DFT results

compound  space group  system  functional  remark  volume per atom [Å3/atom]
SrCaTe4  No. 125  -  PET-OMat-S (machine-learned potential)  -  34
Y3Pd3CdPb2  Amm2  -  PBEsol  -  22
Mg3Y4Ga  No. 123  +1.5% biaxial strain parallel to (001)  r2SCAN  -  27
Mn3FePt2Ni6  No. 25  -  r2SCAN  -  12
TeS2  No. 92  -  HSE06  -  28
Nb2PtLi3  No. 25  -  PET-OMat-S (machine-learned potential)  doubtful: it relaxed to a cell whose proportions differ from the given one's by over 8%  16
La2AlSi  No. 38  -3% biaxial strain parallel to (010)  PBEsol  -  25
Ta4Cu  No. 87  -  r2SCAN  -  17